Task: estimate the PBE+U result for K2FeTe2O6 (C2/m, no. 12).
Answer: E_form -1.70 eV atom⁻¹

Q: What does revTPSS give for Pb2ZrTiO6 (P4/mmm) (remark: doubtful: it includes the strain energy of another functional's geometry)?
A: The E_form is -2.39 eV atom⁻¹.

Q: What does PBE+U give for DyFe3B4O12 (R32, no. 155)?
A: The E_form is -2.59 eV atom⁻¹.

Q: What does vdW-DF-C09 give for Cu2NiAg (R3m, no. 160) (remark: doubtful: it includes the strain energy of another functional's geometry)?
A: The E_form is 0.16 eV atom⁻¹.

Task: estimate the DFT-PBEsol result for SrCaTi2O6 (P4mm, no. 99).
Answer: E_form -3.24 eV atom⁻¹

Task: estimate the DFT-PBEsol result for PdPt3Se3Te (Pm, no. 6).
Answer: E_form -0.23 eV atom⁻¹

Q: What does DFT-PBE give for Sc3GaAl2N6 (Cm, no. 8) (remark: doubtful: it includes the strain energy of another functional's geometry)?
A: The E_form is -1.35 eV atom⁻¹.

Task: estimate the DFT-PBE result for Pd3Sb (I-4, no. 82) (remark: doubtful: it includes the strain energy of another functional's geometry).
Answer: E_form -0.30 eV atom⁻¹

Q: What does PBE+U give for EuAgSi2 (I41/amd, no. 141)?
A: The E_form is -0.34 eV atom⁻¹.

Q: What does MACE-MPA-0 (machine-learned potential) give for IrBi2 (P21/c, no. 14)?
A: The E_form is -0.04 eV atom⁻¹.

Q: What does PET-OMat-S (machine-learned potential) give for Pd2AuIn (Fm-3m, no. 225)?
A: The E_form is -0.41 eV atom⁻¹.

Q: What does DFT-PBEsol give for InI (Cmcm, no. 63)?
A: The E_form is -0.59 eV atom⁻¹.
When InI (Cmcm) is measured, the formation enthalpy is -116.3 kJ/mol (298 K).